{"formula": "LiSn2 intermetallic", "sg": "I41/amd, no. 141", "xc": "r2SCAN, for the best-conducting or the mean polarisation", "lowest plasmon energy for the most conductive or the average polarisation [eV]": 13.34}
{"formula": "BaPdIn2 intermetallic", "sg": "Cmcm, no. 63", "xc": "r2SCAN, for the best-conducting or the mean polarisation", "lowest plasmon energy for the most conductive or the average polarisation [eV]": 10.50}
{"formula": "TiHCl", "sg": "Pmmn, no. 59", "xc": "r2SCAN, for the best-conducting or the mean polarisation", "lowest plasmon energy for the most conductive or the average polarisation [eV]": 3.52}
{"formula": "ordered K0.5Li2.5Sn", "sg": "R-3m, no. 166", "xc": "r2SCAN, for the best-conducting or the mean polarisation", "lowest plasmon energy for the most conductive or the average polarisation [eV]": 1.80}
{"formula": "YIr2", "sg": "P63/mmc", "case": "wavelength: 633, thickness: 10", "xc": "r2SCAN, for the best-conducting or the mean polarisation", "lowest plasmon energy for the most conductive or the average polarisation [eV]": 10.26}
{"formula": "ThAsTe", "sg": "P4/nmm, no. 129", "xc": "r2SCAN+rVV10, for the best-conducting or the mean polarisation", "remark": "above a zero of ε1 at 1.54 eV that is too damped to count", "lowest plasmon energy for the most conductive or the average polarisation [eV]": 16.33}
{"formula": "ScIrSi (scandium iridium silicide)", "sg": "Pnma, no. 62", "xc": "r2SCAN, for the best-conducting or the mean polarisation", "lowest plasmon energy for the most conductive or the average polarisation [eV]": 19.68}
{"formula": "CaIn2Te (calcium indium telluride)", "sg": "P4/mmm, no. 123", "xc": "r2SCAN+rVV10, for the best-conducting or the mean polarisation", "lowest plasmon energy for the most conductive or the average polarisation [eV]": 12.86}
{"formula": "BeZr3N4 (beryllium zirconium nitride)", "sg": "R3m, no. 160", "case": "wavelength: 633, thickness: 10", "xc": "r2SCAN, for the best-conducting or the mean polarisation", "lowest plasmon energy for the most conductive or the average polarisation [eV]": 2.40}
{"formula": "CaPt2Si2 (calcium platinum silicide)", "sg": "I4/mmm, no. 139", "xc": "r2SCAN, for the best-conducting or the mean polarisation", "lowest plasmon energy for the most conductive or the average polarisation [eV]": 16.71}
{"formula": "dicalcium nitride (Ca2N)", "sg": "R-3m, no. 166", "case": "wavelength: 633, thickness: 200", "xc": "PBEsol, for the best-conducting or the mean polarisation", "lowest plasmon energy for the most conductive or the average polarisation [eV]": 1.28, "photon energy at which the imaginary part of the interband dielectric function reaches 1 (highest-conductivity polarization or polarization average) [eV]": 1.58}
{"formula": "PtCu2Bi intermetallic", "sg": "F-43m, no. 216", "case": "wavelength: 633, thickness: 10", "xc": "PBEsol, for the best-conducting or the mean polarisation", "lowest plasmon energy for the most conductive or the average polarisation [eV]": 12.01}